r2SCAN+rVV10 run on I-exchanged Si(111):H (one H per top Si atom) with 7.8 H per nm² converted to I, 1.15 nm² cell (remark: this method missed its lab check on level shifts) finished: highest occupied level of the slab (relative to vacuum) = -4.70 eV, lowest unoccupied level of the slab (relative to vacuum) = -3.99 eV
r2SCAN+rVV10 run on amorphous HfO2 with 6.7 OH per nm², full inhibitor layer of acetic acid (bound by AcOH + OH* → C2H3O2* + H2O), 1.19 nm² cell, 6.7 molecules per nm² (remark: one patch of a glass that a learned potential made) finished: highest occupied level of the slab (relative to vacuum) = -5.44 eV, lowest unoccupied level of the slab (relative to vacuum) = -1.53 eV
r2SCAN+rVV10 run on (101) face of α-cristobalite (SiO2) bearing 4.9 single silanols (≡Si–OH) per square nanometre, reaction O-H* + TiF4 → O-TiF3* + HF (first ligand exchange), 1.63 nm² cell finished: highest occupied level of the slab (after the step, with any gaseous product gone, relative to vacuum) = -8.41 eV, lowest unoccupied level of the slab (after the step, with any gaseous product gone, relative to vacuum) = -3.96 eV, change in the cell's outward dipole (after the step, with any gaseous product gone, from the surface before the step) = -0.20 e Å
r2SCAN+rVV10 run on bare β-Si3N4(10-10) slab, etch step SF4(g) → F (on 1 Si) + SF3 (on 2 N), with the surface's N-Si and N-Si parted (SF4 breaking its S-F bond), 1.32 nm² cell finished: highest occupied level of the slab (before the step, relative to vacuum) = -5.13 eV, lowest unoccupied level of the slab (before the step, relative to vacuum) = -3.27 eV, change in the cell's outward dipole (with the products adsorbed, from the surface before the step) = -0.18 e Å
r2SCAN+rVV10 run on slab of Si0.5Ge0.5(100)-(2×1) with each dimer atom's dangling bond saturated by one H and a further 3.3 O atoms adsorbed per nm², 1.23 nm² cell (remark: a rebuilt layer, which a real surface needn't reach; one random arrangement of the alloy; this method missed its lab check on level shifts) finished: highest occupied level of the slab (relative to vacuum) = -5.10 eV, lowest unoccupied level of the slab (relative to vacuum) = -3.52 eV
r2SCAN+rVV10 run on Ge(111), with one Cl on each top Ge atom, etch step (*Ge)3GeCl + NH3(g) → (*Ge)3Ge(NH2) + HCl(g) (NH3 replacing Cl), 1.25 nm² cell (remark: its k-points omit Γ, so the gap may be too wide; other bonds change too) finished: highest occupied level of the slab (after the step, with any gaseous product gone, relative to vacuum) = -6.07 eV, lowest unoccupied level of the slab (after the step, with any gaseous product gone, relative to vacuum) = -4.69 eV
HSE06-D3(BJ)//r2SCAN+rVV10 run on δ-ZnCl2(100) surface, 1.82 nm² cell finished: highest occupied level of the slab (relative to vacuum) = -7.83 eV, lowest unoccupied level of the slab (relative to vacuum) = -3.09 eV
r2SCAN+rVV10 run on amorphous Al2O3 with 7.2 OH per 100 Å² of surface, full inhibitor layer of (tert-butyl)(dimethylamino)dimethylsilane (bound by SiMe2(tBu)(NMe2) + H* → SiC6H15* + C2H7N), 1.11 nm² cell, 1.8 molecules per nm² (remark: one patch of a glass that a learned potential made; the slab has a lower form; this layer may not form) finished: highest occupied level of the slab (relative to vacuum) = -6.03 eV, lowest unoccupied level of the slab (relative to vacuum) = -2.18 eV